Calculations on an F atom (in F3S; bonded to S; F-S 1.67 Å) of reacted SF6 (split into F3S (on N), F (on N) and 2 × F (on Ga)) on GaN(10-10) (clean surface) (coverage 1.01 per nm²) with PBEsol ΔSCF on r2SCAN+rVV10 geometries (remark: not checked against measurements; other products may be lower) yield a F 1s BE shift (reference: F attached to S in SF6 vapor) of -4.97 eV. Calculations on the H-F pair (H_i–F_O) in alpha-tin(II) oxide (P4/nmm) (charge +2, atom: F with 4 Sn at 2.26 to 2.48 Å and 4 O at 2.51 to 2.72 Å, part of the defect) with PBEsol ΔSCF on r2SCAN geometries (remark: such values missed their lab check, which had only other elements) yield a F 1s binding energy minus that of fluorine substituting for oxygen in charge state +1 of -0.09 eV. With HSE06 ΔSCF on r2SCAN+rVV10 geometries, we obtain for an F atom (bonded to W, and to Zr of the surface; one of 3 alike) of intact adsorbed WF6 on hydroxylated monoclinic ZrO2(-111), with 4.5 bridging OH per nm² (coverage 0.75 per nm²) (remark: not checked against measurements; a bond of the surface opens) a F 1s BE shift (reference: F attached to W in WF6 vapor) of -3.70 eV. With PBEsol ΔSCF on r2SCAN+rVV10 geometries, we obtain for an F atom (in F5W; bonded to W; F-W 1.86 Å) of reacted WF6 (split into F5W (on Ga and O) and F (on Ga)) on bare β-Ga2O3 (010) surface (coverage 0.73 per nm²) (remark: not checked against measurements; the surface is metastable, as it has a lower form; other products may be lower; less sure, as electrons probably drifted into a level that the hole pulls down) a F 1s BE shift (reference: F attached to W in WF6 vapor) of -2.69 eV. With PBEsol ΔSCF on r2SCAN geometries, we obtain for the H-Na pair (H_i–Na_Ca) in alpha-calcium difluoride (charge 0, atom: F with 1 H at 1.13 Å, 1 F at 2.26 Å, 3 Ca at 2.48 to 2.52 Å and 1 Na at 2.54 Å, 1.1 Å from the defect) (remark: such values missed their lab check, which had only other elements) a F 1s XPS chemical shift relative to the defect-free host of 1.82 eV. Calculations on the vacancy-F pair (V_O–F_O) in cubic scandium sesquioxide (Ia-3) (charge -1, atom: F with 4 Sc at 2.14 to 2.55 Å and 4 O at 2.67 to 2.76 Å, part of the defect) with PBEsol ΔSCF on r2SCAN geometries (remark: such values missed their lab check, which had only other elements) yield a F 1s binding energy minus that of fluorine substituting for oxygen in charge state +1 of -0.80 eV. With r2SCAN ΔSCF on r2SCAN+rVV10 geometries, we obtain for an F atom (bonded to Al of the surface) of reacted SF4 (split into F2OS (with O from the slab, with no bond to the surface), HF (with H from the slab, with no bond to the surface) and F (on Al)) on a-Al2O3 functionalized with OH at 7.2 groups/nm² (coverage 0.90 per nm²) (remark: not checked against measurements; one small patch, and a learned potential made the glass; the surface is metastable, as it has a lower form; other products may be lower) a F 1s CLS relative to gas-phase SF4 (F bonded to S, averaged over 4 atoms) of -3.92 eV, an initial-state contribution to the F 1s core-level shift relative to F bonded to S in gaseous SF4, a mean over 4 such atoms of -3.25 eV and a screening contribution to the F 1s CLS with respect to F bonded to S in SF4(g), averaged over 4 such reference atoms of -0.67 eV. With PBEsol ΔSCF on r2SCAN+rVV10 geometries, we obtain for an F atom (bonded to Si of the surface; F-surface Si 1.63 Å) of reacted SF6 (split into F4S (with no bond to the surface) and 2 × F (on Si)) on Si0.5Ge0.5(100) with all dimers as OH–Si–Ge–H, alternating in orientation along the row (coverage 0.82 per nm²) (remark: not checked against measurements; one random arrangement of the alloy; other products may be lower) a F 1s BE shift (reference: F attached to S in SF6 vapor) of -4.66 eV. With r2SCAN ΔSCF on r2SCAN+rVV10 geometries, we obtain for an F atom (bonded to Ti of the surface; one of 2 alike) of reacted ClF3 (split into ClF2 (on Ti) and F (on Ti)) on TiN(111), with a full layer of NH in the places of the next N (coverage 1.08 per nm²) (remark: not checked against measurements; an idealized termination; other products may be lower) a ΔEB(F 1s) + Φ(adsorbate-free surface), relative to the average over 3 F bonded to Cl in gaseous ClF3 of -6.55 eV, an initial-state part of the F 1s shift (relative to F bonded to Cl in gaseous ClF3, a mean over 3 such atoms, after adding the adsorbate-free surface's work function) of -4.42 eV and a final-state (screening) part of the F 1s shift (relative to F bonded to Cl in gaseous ClF3, a mean over 3 such atoms, after adding the adsorbate-free surface's work function) of -2.13 eV. Calculations on an F atom (bonded to B) of intact adsorbed BF3 on bare MgO(100) (coverage 0.71 per nm²) with HSE06 ΔSCF on r2SCAN+rVV10 geometries (remark: not checked against measurements) yield a F 1s BE shift (reference: F attached to B in BF3 vapor) of -4.09 eV. Calculations on an F atom (in F2S; bonded to S; F-S 1.63 Å) of reacted SF4 (split into F2S (on Ni) and 2 × F (on Si)) on bare NiSi(010), in the setting Pnma, whose b is the shortest axis (coverage 0.89 per nm²) with PBEsol ΔSCF on r2SCAN+rVV10 geometries (remark: not checked against measurements; the thin slab distorts; the surface is metastable, as it has a lower form; other products may be lower) yield a ΔEB(F 1s) + Φ(adsorbate-free surface), relative to the average over 4 F bonded to S in gaseous SF4 of -4.27 eV. Calculations on an F atom (bonded to C; F-C 1.30 Å; one of 2 alike) of intact adsorbed hexafluorobutadiene on bare m-HfO2(001) surface (coverage 0.95 per nm²) with r2SCAN ΔSCF on r2SCAN+rVV10 geometries (remark: not checked against measurements; the surface is metastable, as it has a lower form; at best metastable, as a reacted form is lower; a bond of the surface opens) yield a ΔBE F 1s vs. gaseous C4F6 reference (F bonded to C, r(F–C) 1.31 Å) of -0.73 eV, an initial-state part of the F 1s shift (relative to F bonded to C in gaseous C4F6, F-C 1.31 Å) of 0.22 eV and a final-state (screening) part of the F 1s shift (relative to F bonded to C in gaseous C4F6, F-C 1.31 Å) of -0.95 eV.